reaction Mo((CH3)3CN)2(N(CH3)2)* → Mo((CH3)3CN)2* + N(CH3)2* on Mo(111)
functional: rev-vdW-DF2
remark: this method missed its lab check
activation barrier from the adsorbed reactant: 0.11 eV

N-transfer step from adsorbed CH<sub>2</sub>N to the Ru(0001) surface, CH<sub>2</sub>N* → CH<sub>2</sub>* + N*
functional: optB88-vdW//rev-vdW-DF2
remark: the same calculation in rev-vdW-DF2 missed its lab check
activation barrier from the adsorbed reactant: 1.45 eV

reaction Rh(C2H4)2(Cp)* → Rh(cyclo[CCHCHCHCH])(C2H4)2* + H* on Rh(111) precovered with 5.7 NH per nm², periodic surface cell of 1.57 square nanometres
functional: rev-vdW-DF2
remark: this method missed its lab check on clean surfaces' barriers
activation barrier from the adsorbed reactant: 0.83 eV